DFT results

CeCs$_2$O$_{12}$Te$_3$ in R-3m was studied in HSE06, where its computed least direct gap equals 3.41 eV, its computed band gap with spin-orbit coupling equals 3.37 eV and its computed least direct gap with spin-orbit coupling equals 3.37 eV.
Within HSE06, C$_{14}$H$_{22}$Cl$_4$N$_4$ in P-1 is found to have a computed least direct gap of 4.06 eV and a computed band gap with spin-orbit coupling of 4.02 eV.
Within HSE06, C$_7$H$_{12}$O$_4$ in P-1 is found to have a computed least direct gap of 5.65 eV and a computed band gap with spin-orbit coupling of 5.58 eV.
BaZrGe3O9 in P-6c2 was studied in HSE06, where its computed least direct gap equals 5.72 eV and its computed band gap with spin-orbit coupling equals 5.61 eV.
Within HSE06, KNa$_3$O$_5$Tc in C2/m is found to have a computed least direct gap of 1.87 eV.
B$_2$BeCaO$_5$ in P2$_1$/c was studied in HSE06, where its computed least direct gap equals 7.69 eV and its computed band gap with spin-orbit coupling equals 7.61 eV.
Cl$_2$O$_8$Se$_3$Sr$_3$ in Pnma was studied in r²SCAN, where its computed least direct gap equals 4.09 eV.
Within HSE06, AsF$_{12}$Na$_6$ in P-1 is found to have a computed least direct gap of 2.46 eV.